Crystal  System  Functional  Remark  Charge state stable for all Fermi levels in the Ge band gap [e]
interstitial O near the Ge(001)/GeO2 interface  3.8 Å into the Ge from interface 1, bonded to 2 Ge at charge 0  HISS  one site in one model; shallow levels aren't counted  0.00